First-principles data

single Mo adatom on a coherently strained Cu bilayer on a substrate of Rh(111) / DFT-PBEsol (remark: the adatom is metastable, as it's lower once it enters or rearranges the surface; functionals disagree on its spin; the added element's arrangement is assumed) / ΔE_ex (exchange with a surface atom): -1.456 eV
a single Mo adatom on Ru(0001) with Sb in a quarter of its top layer / DFT-PBEsol (remark: the added element's arrangement is assumed) / ΔE_ex (exchange with a surface atom): -2.663 eV
Ru adatom on W(100) / r2SCAN+rVV10 (remark: the slab's magnetism may be an artefact) / ΔE_ex (exchange with a surface atom): 0.555 eV
Ir adatom (single) on Ir(111), top layer Ir_3Si in composition / r2SCAN+rVV10 (remark: the program warned about an electronic state; the added element's arrangement is assumed) / ΔE_ex (exchange with a surface atom): -1.223 eV
single W adatom on Ta(110) with 0.25 ML In substituted into the top layer / r2SCAN+rVV10 (remark: the added element's arrangement is assumed) / ΔE_ex (exchange with a surface atom): -2.231 eV
single Cu adatom on Mo(110) with 0.25 ML Ag substituted into the top layer / r2SCAN+rVV10 (remark: the added element's arrangement is assumed) / ΔE_ex (exchange with a surface atom): -0.598 eV
single Mo adatom on Cu(111) with 0.25 ML Ru substituted into the top layer / DFT-PBEsol (remark: the adatom is metastable, as it's lower once it enters or rearranges the surface; the added element's arrangement is assumed) / ΔE_ex (exchange with a surface atom): -1.443 eV
a single Cu adatom on Co(10-10) / RPBE / ΔE_ex (exchange with a surface atom): 0.377 eV
isolated iridium adatom on the (0001) surface of titanium subjected to 3% tensile biaxial strain / DFT-PBEsol / ΔE_ex (exchange with a surface atom): -0.228 eV
Al adatom (single) on Al(111), top layer Al_3Si in composition / r2SCAN+rVV10 (remark: the added element's arrangement is assumed) / ΔE_ex (exchange with a surface atom): -0.348 eV